Simulation summary

With BEEF-vdW on rescaled rev-vdW-DF2 geometries, we obtain for Ga in place of one Al atom in the top plane of the Al-terminated NiAl(100) surface (remark: the same calculation in rev-vdW-DF2 missed its lab check on pure metals) a seg. energy (ref. like site at depth 5.7 Å, negative favors this site) of -0.56 eV.